When aqueous-phase [MoO(C4H4O6)(OH)(H2O)2] (distorted octahedral, doublet, ligand bound by 1 alcohol O and 1 carboxyl O, protonated at alcohol O and carboxyl O; ligand, in any protonation state: L-tartrate) is calculated with ωB97M-V/SMD//B3LYP-D4 with no outer waters, the spin population on Mo is 0.97.